Simulation summary

[DFT-LDA] perovskite CaTiO3 with 4 Na for Ca and 4 Ta for Ti in 8 formula units, one quasi-random cell, stress-free, space group P1, pseudocubic axes a ≤ b ≤ c (remark: not checked against measurements): lattice parameter a = 3.801 Å, lattice constant b = 3.814 Å, lattice constant c = 3.816 Å, cell volume per formula unit = 55.32 Å³
[r2SCAN+rVV10] zinc blende AlN with As on 2.08% of the anion sites, stress-free, Al48N47As cell (remark: not checked against measurements): lattice parameter a = 4.391 Å
[DFT (r2SCAN)] wurtzite GaN with Ca on 4.17% of the cation sites and Sn on 4.17% of the cation sites, stress-free, one quasi-random Ga44Ca2Sn2N48 cell (remark: not checked against measurements): lattice parameter a = 3.221 Å, c = 5.229 Å
[DFT (PBEsol)] Ba-doped rock-salt CaO (2 Ba replacing Ca in 16 formula units), one quasi-random cell, stress-free, space group Fmmm, pseudocubic axes a ≤ b ≤ c (remark: not checked against measurements): lattice parameter a = 4.870 Å, lattice constant b = 4.870 Å, lattice constant c = 4.873 Å, cell volume per formula unit = 28.90 Å³, largest absolute difference between a cell angle and 90° = 0.3 °
[DFT (PBEsol)] layered hexagonal AlN co-doped with 16.7 cat% Zn and 16.7 cat% Hf, held flat, in-plane lattice fixed to that of wurtzite (0001) at -1% biaxial strain, one Al32Zn8Hf8N48 special quasirandom structure (remark: not checked against measurements): lattice parameter a = 3.187 Å, c = 4.668 Å
[DFT (PBEsol)] perovskite BaZrO3 supercell of 8 formula units with 1 Zr replaced by Zn and another 2 by Nb, zero-stress geometry in P4/m, lowest-energy atomic arrangement found, axes chosen so that apc ≤ bpc ≤ cpc (remark: not checked against measurements): lattice parameter a = 4.133 Å, lattice constant b = 4.147 Å, lattice constant c = 4.147 Å, cell volume per formula unit = 71.06 Å³, mean octahedron–anion–octahedron bond angle = 175.2 °
[DFT-LDA] wurtzite ZnO with S on 8.33% of the anion sites, stress-free, Zn48O44S4 cell (remark: not checked against measurements): lattice parameter a = 3.230 Å, c = 5.230 Å
[DFT (PBEsol)] TiO2:P (rutile, 4 P_Ti and 1 V_Ti in 16 formula units), minimum-energy configuration among those examined, no residual stress, sp. gr. P1, rutile parent-cell axes (a ≤ b) (remark: not checked against measurements; the rutile cell can't hold a distortion that may lower it): lattice parameter a = 4.734 Å, lattice constant b = 4.968 Å, lattice constant c = 2.882 Å, cell volume per formula unit = 33.62 Å³, largest absolute difference between a cell angle and 90° = 6.8 °
[r2SCAN+rVV10] Pca2₁ Hf0.5Zr0.5O2:N (3.12% anion-site substitution, 1.56% of O sites vacant for charge compensation), (111) film, +2% biaxial strain, one Hf16Zr16O61N2 SQS (remark: not checked against measurements): lattice parameter a = 5.302 Å, b = 5.085 Å, c = 5.110 Å
[DFT (PBEsol)] GaN in the NaCl (B1) structure containing 16.7% beryllium and 16.7% zirconium on the metal sites, relaxed lattice parameters and positions (zero stress), one Ga32Be8Zr8N48 SQS, no configurational averaging (remark: not checked against measurements): lattice parameter a = 4.318 Å
[DFT-LDA] layered hexagonal (held flat) GaN with Sr on 12.5% of the cation sites and Hf on 12.5% of the cation sites, stress-free, one quasi-random Ga36Sr6Hf6N48 cell (remark: not checked against measurements): lattice parameter a = 3.451 Å, c = 4.701 Å
[r2SCAN+rVV10] 180° domain wall on the (11-20) plane in wurtzite Al0.667Mg0.167Hf0.167N, armchair-type inversion domain boundary, one disorder realization with 240 sites: a_single-domain = 3.235 Å, unit-cell parameter c in the single-domain state = 5.033 Å